DFT results

ScInAl₂N₄ in No. 166 was studied in PET-MAD-S 1.6 (machine-learned potential), where its Voigt–Reuss–Hill shear modulus equals 151.8 GPa, its aggregate Young's modulus Y (VRH) equals 371.4 GPa, its stiffness matrix element C11 equals 451.4 GPa, its stiffness matrix element C12 equals 136.6 GPa, its stiffness matrix element C13 equals 81.03 GPa and its stiffness matrix element C33 equals 514.5 GPa.
Within DFT (r2SCAN), Ba₃EuH₄Cl₄ in No. 107 is found to have a Voigt–Reuss–Hill shear modulus of 20.16 GPa, an aggregate Young's modulus Y (VRH) of 51.19 GPa, a max. Γ phonon freq. (computed cell) of 916.2 1/cm, a maximum local spin moment of 6.836 Bohr magnetons, a formation energy referenced to the P4/nmm phases of EuHCl and BaHCl of 14.52 meV per atom and a Poisson's ratio (Voigt–Reuss–Hill average) of 0.270.
Within EAM (force field), Ti7Co6 in R-3m (remark: doubtful: it relaxed to a cell whose proportions differ from the given one's by over 8%) is found to have a Voigt–Reuss–Hill shear modulus of 44.12 GPa, an aggregate Young's modulus Y (VRH) of 119.7 GPa, a stiffness matrix element C11 of 220.4 GPa, a stiffness matrix element C12 of 106.7 GPa, a stiffness matrix element C13 of 91.00 GPa and a stiffness matrix element C33 of 236.8 GPa.
Within PET-OMAD-S (machine-learned potential), Hg₇Se₂Te₅ in No. 8 is found to have a Voigt–Reuss–Hill shear modulus of 12.10 GPa, an aggregate Young's modulus Y (VRH) of 33.14 GPa and a Poisson's ratio (Voigt–Reuss–Hill average) of 0.369.
Within SevenNet-0 (machine-learned potential), Cs2Ti2Te3Se in P1 is found to have a Voigt–Reuss–Hill shear modulus of 3.01 GPa, an aggregate Young's modulus Y (VRH) of 8.27 GPa, a max. Γ phonon freq. (computed cell) of 270.2 1/cm, a formation energy referenced to the C2/c phases of CsTiTe₂ and CsTiSe₂ of 5.777 meV per atom, a Poisson's ratio (Voigt–Reuss–Hill average) of 0.372 and a longitudinal sound velocity vl (polycrystalline) of 1.914 km s⁻¹.
Ga3Al5P5As3 in Cm was studied in GFN1-xTB (tight binding), where its Voigt–Reuss–Hill shear modulus equals 34.98 GPa, its aggregate Young's modulus Y (VRH) equals 89.26 GPa, its Poisson's ratio (Voigt–Reuss–Hill average) equals 0.276 and its hardness (Vickers, empirical estimate) equals 5.282 GPa.
Within MACE-MPA-0 (machine-learned potential), AgAuCu₄Ga₂Te₈ in No. 44 is found to have a Voigt–Reuss–Hill shear modulus of 14.65 GPa, an aggregate Young's modulus Y (VRH) of 39.64 GPa, a max. Γ phonon freq. (computed cell) of 184.3 1/cm, a formation energy referenced to the Amm2 phases of AuCu₂GaTe₄ and AgCu₂GaTe₄ of -0.528 meV per atom, a Poisson's ratio (Voigt–Reuss–Hill average) of 0.353 and a longitudinal sound velocity vl (polycrystalline) of 3.214 km s⁻¹.
Within MACE-MPA-0 (machine-learned potential), ordered Zr₂Al₀.₅In₀.₅ in No. 38 is found to have a Voigt–Reuss–Hill shear modulus of 49.89 GPa, an aggregate Young's modulus Y (VRH) of 128.8 GPa, a formation energy referenced to the P63/mmc phases of Zr₂In and Zr₂Al of 17.34 meV per atom, a Poisson's ratio (Voigt–Reuss–Hill average) of 0.291, a longitudinal sound velocity vl (polycrystalline) of 5.082 km s⁻¹ and a transverse elastic wave velocity in the polycrystal of 2.760 km s⁻¹.